{"compound": "Ta₂Sc₄BC₃", "space_group": "P1, #1", "method": "r²SCAN", "atomic volume [Å³ per atom]": 15.0}